CrN₄VZr₂ (Cm, No. 8) | DFT (r2SCAN) | bulk modulus K: 243 GPa
InO₂V (C2/m, No. 12) | DFT (r2SCAN) | bulk modulus K: 129 GPa
Mg₂Se₈Ti₃ (P2₁3, No. 198) | DFT (r2SCAN) | bulk modulus K: 48 GPa
TmHfN2 (Fd-3m) | DFT (r2SCAN) | bulk modulus K: 237 GPa
Lu₂NiSn₆ (Cmmm, No. 65) | DFT (r2SCAN) | bulk modulus K: 71 GPa
Li3InV2O8 (P1) | DFT (r2SCAN) | bulk modulus K: 54 GPa
Ni8Al2P (I4/mmm) | DFT (r2SCAN) | bulk modulus K: 204 GPa
Bi₆Co₅Zr₆ (P-4m2, No. 115) | DFT (r2SCAN) | bulk modulus K: 120 GPa
Cs₂Nb₇O₁₈ (P-3m1, No. 164) | DFT (r2SCAN) | bulk modulus K: 124 GPa
Ba2SnTe4 (P21) | r2SCAN+rVV10 | bulk modulus K: 23 GPa
TiNb7N12 (Pm) | DFT (r2SCAN) | bulk modulus K: 319 GPa
TiF₄ (titanium tetrafluoride) (P1, No. 1) | r2SCAN+U+rVV10 | bulk modulus K: 18 GPa
Be₇H₄Te₅ (P1, No. 1) | r2SCAN+rVV10 | bulk modulus K: 49 GPa
TiFeRuSi (F-43m) | DFT (r2SCAN) | bulk modulus K: 254 GPa
CaLiP (Pnma, No. 62) | DFT (r2SCAN) | bulk modulus K: 51 GPa
Bi₆O₂₀P₄Pb (P-1, No. 2) | DFT (r2SCAN) | bulk modulus K: 67 GPa
cubic perovskite cesium cadmium fluoride (Pm-3m, No. 221) | r2SCAN+rVV10 | bulk modulus K: 69 GPa; vs experiment: bulk modulus 63.31 GPa (cubic perovskite, 298 K, adiabatic, from single-crystal elastic constants, ultrasonic pulse)
RhCu3Be4 (P4/mmm) | DFT (r2SCAN) | bulk modulus K: 168 GPa
Mg₁₀N₂₄OTeW₆Zn₁₀ (P3, No. 143) | DFT (r2SCAN) | bulk modulus K: 137 GPa
Ir₂MnW (Pmma, No. 51) | DFT (r2SCAN) | bulk modulus K: 259 GPa
Ga₂InS₄ (Imm2, No. 44) | r2SCAN+rVV10 | bulk modulus K: 41 GPa
N₁₁Nd₃Si₆ (P-42₁m, No. 113) | DFT (r2SCAN) | bulk modulus K: 184 GPa
Zn3IO5F3 (Cmmm) | r2SCAN+rVV10 | bulk modulus K: 143 GPa
AlInPd₃Pt (Pmn2₁, No. 31) | r2SCAN+rVV10 | bulk modulus K: 175 GPa
AcP (actinium phosphide) (Fm-3m, No. 225) | DFT (r2SCAN) | bulk modulus K: 70 GPa
As₂₆IIn₂₇ (F-43m, No. 216) | DFT (PBEsol) | bulk modulus K: 52 GPa
CrB-type vanadium monoboride | DFT (r2SCAN) | bulk modulus K: 288 GPa
Cr₂O₅Ti (C2/c, No. 15) | r2SCAN+U | bulk modulus K: 204 GPa
AgIn₃Sb₂Te₂ (P-4m2, No. 115) | r2SCAN+rVV10 | bulk modulus K: 45 GPa
LiMgPdSn-type AlCoFeTi | r2SCAN+rVV10 | bulk modulus K: 211 GPa
Br₆Cl₆HfMo₆S₁₄ (R-3m, No. 166) | r2SCAN+D4 | bulk modulus K: 23 GPa
As₃Ca₃Ga (Pnma, No. 62) | DFT (r2SCAN) | bulk modulus K: 50 GPa